Simulation summary

When rhombohedral Ca3NiPd8 (R-3m) is calculated with DFT (r2SCAN), the net spin moment is 0.0 μB/atom. When monoclinic Ni3Ti2Te3O16 (Cm) is calculated with r2SCAN+U, the net spin moment is 0.0 μB/atom. We ran DFT (r2SCAN) on trigonal YBiIrO6 (P-31c) and found that its net spin moment is 0.0 μB/atom. When tetragonal Rb2AmTa2O7 (I4/mmm) is calculated with DFT (r2SCAN), the net spin moment is 0.0 μB/atom. When tetragonal LaFe9Al2 (P4/mbm) is calculated with DFT (r2SCAN), the net spin moment is 0.0 μB/atom. When orthorhombic CrFe2Zn (Cmmm) is calculated with DFT (r2SCAN), the net spin moment is 1.1 μB/atom. When KIrF6 (R-3) is calculated with DFT (r2SCAN), the net spin moment is 0.0 μB/atom. When tetragonal CuZrF6 (I4/mmm) is calculated with r2SCAN+U, the net spin moment is 0.0 μB/atom. When Sc2Ru3Zn (R-3m) is calculated with DFT (r2SCAN), the net spin moment is 0.3 μB/atom. When orthorhombic Ni5Au (Cmmm) is calculated with DFT (r2SCAN), the net spin moment is 0.6 μB/atom. We ran DFT (r2SCAN) on double perovskite Ba2EuNbO6 (Fm-3m) and found that its net spin moment is 0.6 μB/atom. When LiMnF4·H2O (Pnma) is calculated with r2SCAN+U, the net spin moment is 0.4 μB/atom.